Formula  Method  Remark  Result
the gas-phase reaction TaF5(NH2Me) → TaF5 + MeNH2  a collision-limit estimate on r²SCAN-D4//PBE0-D3(BJ)  not checked against measurements  log10 of an upper bound on the high-pressure rate constant in s⁻¹ (200 °C) 2.7; log10 of an upper bound on the high-pressure rate constant in s⁻¹ (300 °C) 5.3; log10 of an upper bound on the high-pressure rate constant in s⁻¹ (400 °C) 7.1
gas-phase reaction ZnH2 + NH3 → ZnH(NH2) + H2  ωB97M(2)//PBE0-D3(BJ)  not checked against measurements  reaction enthalpy at 298 K -13.1 kJ/mol